Calculated properties

Within r2SCAN meta-GGA, SrZnSe2O6 (P21/c, no. 14) is found to have an ε_s of 7.
Within r2SCAN+U, CaV5O7 (calcium vanadium oxide) (P21/c, no. 14) is found to have a d_NN(V–O) of 1.90 angstrom and a d_NN(Ca–O) of 2.30 angstrom.